Computed values

We ran vdW-DF3-opt2 on BrClLi2 (P-4m2) (under 0.5 GPa) and found that its volume per atom is 22.0 Å³ per atom.

We ran SCAN on AgBaBiSr (F-43m) (remark: doubtful: it includes the strain energy of another functional's geometry) and found that its formation energy from the elements is -0.72 eV atom⁻¹.

When Nb2Ta5 (R-3m) is calculated with HSE06, the formation energy from the elements is -0.01 eV atom⁻¹.

When AgHg2BSe2S2 (Pmn21) is calculated with HSE06, the calculated Eg is 1.21 eV.

When Ba2Co3IrCu2 (Pm) is calculated with HSE06 (remark: doubtful), the ΔH_mix relative to BaIr2Cu (R3m) and BaCo2Cu (R3m) is -39.30 meV per atom.

When MoTa5 (P-3m1) is calculated with HSE03 (remark: without LO-TO splitting), the ω_max(Γ) is 201 cm-1.

When As2BaMgSr (Cmc2_1) is calculated with LDA, the volume per atom is 29.0 Å³ per atom.

When niobium monoxide (R-3m) is calculated with r2SCAN, the calculated Eg is 0.00 eV. Experiment gives NbO (phase not stated) a band gap of 0 eV (a metal, no gap).